Simulation summary

formula & space group & system & method & result \\
\hline
ZrHf2Ru3 & P4/mmm & on the lattice of ZrTi2Ru3 & r2SCAN+SOC & calculated band gap 0.00 eV \\
Na2SbO3F & #107 & - & RPA@r2SCAN & formation energy -1.99 eV per atom \\
Pb2GaNbO6 (lead gallium niobium oxide) & #123 & - & GGA-PBEsol & hole mass (harmonic mean over directions) 0.461 m_e; shear modulus (Hill average) 92.63 GPa; Young's modulus (Hill average) 237.0 GPa; elastic constant C11 327.6 GPa; elastic constant C12 111.4 GPa \\
LiSrAs & P-6m2 & - & LDA & bulk modulus 45 GPa \\